DFT results

Q: What does r²SCAN+rVV10 give for an In₂S₃ monolayer (α-In₂Se₃ prototype) (at +1% biaxial strain, uniform polarization reversal at fixed lattice, starting with the fourfold metal below and sixfold above, s is the path length over all atoms) (remark: not checked against measurements)?
A: The energy relative to the start at s = 0.3 Å is 4.6 meV per 5-atom cell, the energy relative to the start at s = 0.6 Å is 15.0 meV per 5-atom cell, the energy relative to the start at s = 0.91 Å is 26.3 meV per 5-atom cell, the energy relative to the start at s = 1.24 Å is 32.8 meV per 5-atom cell, the energy relative to the start at s = 1.52 Å is 30.7 meV per 5-atom cell and the energy relative to the start at s = 1.83 Å is 19.2 meV per 5-atom cell.